1. W/Cl/W sandwich with bcc (110) leads and an Cl coverage of 3.5 atoms/nm², layers listed bottom to top, close-packed directions aligned: r2SCAN + Landauer transport (remark: this method missed its lab check on sharp joins of pure metals; an idealized interface; a lower structure may exist) specific resistance 0.896 fΩ m², mean electron reflectance 41.8 %, ballistic Landauer conductance per unit area 0.4661 ×10¹⁵ S/m²